First-principles data

At the HISS level, indium interstitial close to the amorphous Al2O3/amorphous InGa3Zn2O8 interface (interface 1, 1.7 Å into a-InGa3Zn2O8, charge +3: bonded to 5 O, charge +1: bonded to 3 O + 1 Zn) (remark: one site in one model; a metastable level in HSE06; the glass itself may hold the carrier; includes a wider rearrangement of the stack; not converged with the cell's size; the same calculation in HSE06 missed its lab check) shows a thermodynamic transition level ε(+3/+2) relative to the valence band maximum of amorphous InGa3Zn2O8 of 3.75 eV and a thermodynamic transition level ε(+2/+1) relative to the valence band maximum of amorphous InGa3Zn2O8 of 2.84 eV.